Computed values

Compound  Symmetry  Theory  Remark  Magnetization M [μB per atom]
triclinic NbZrBaSe5  P-1  r²SCAN  the magnetic order is undecided  0.01
hexagonal Nb2TaTe5  P63/mmc  r2SCAN+rVV10  the magnetic order is undecided  0.00
monoclinic NbAlInTe5  P21/c  r2SCAN+rVV10  -  0.00
Ag2HfO3  R-3c  r²SCAN  -  0.00
ScSi2O6  P3  r²SCAN  the magnetic order is undecided  0.06
rhombohedral BiAc3Te3  R3c  r2SCAN+rVV10  -  0.00
orthorhombic CrScFeYN4  Imma  r²SCAN  the magnetic order is undecided  0.25
trigonal Al2B  P-3m1  r²SCAN  -  0.00
orthorhombic AlMnGe2  Cmcm  r²SCAN  -  0.00
orthorhombic Cu2IrTi  Pnma  r²SCAN  -  0.00
orthorhombic RhCo2Si  Pnma  r²SCAN  -  0.84
cubic Co3VY  Fm-3m  r²SCAN  the magnetic order is undecided  0.34
monoclinic VGd2O5  P21/c  r2SCAN+U  -  0.00
trigonal SnCr2Ge  P-3m1  r²SCAN  -  0.00
monoclinic W4Ge3  P21/m  r²SCAN  -  0.00
tetragonal Cu2Fe2Mg2BaP4  I4mm  r²SCAN  -  0.00
orthorhombic V2O5  Cmcm  r2SCAN+rVV10  -  0.00
Heusler SnCoCu2  -  r²SCAN  -  0.00
cubic TcMoBa2O6  Fm-3m  r²SCAN  -  0.10
orthorhombic TiMgLaN3  Fddd  r²SCAN  -  0.00
orthorhombic Ti2ScN2  Immm  r²SCAN  -  0.00
Ga2ReN3  Pmc21  r²SCAN  -  0.00
tetragonal MnCo3Se4  I4/mmm  r2SCAN+rVV10  -  0.00
orthorhombic W2TiO6  Pbcn  r2SCAN+U  -  0.00
HgBeO2  Pna21  r2SCAN+rVV10  -  0.00
trigonal BiAl2Rh2  P-3m1  r2SCAN+rVV10  -  0.00
orthorhombic Al2Ba2Se5  Pbca  r2SCAN+rVV10  -  0.00
monoclinic MoH2F8  C2  r2SCAN+rVV10  -  0.00
rhombohedral RhCoS3  R-3  r²SCAN  -  0.00
monoclinic ZrNiMgO4  P2/c  r2SCAN+U  -  0.00
tetragonal Al3Si  P4/mmm  r²SCAN  -  0.00
orthorhombic GaAu3BaS4  Pna21  r²SCAN  -  0.00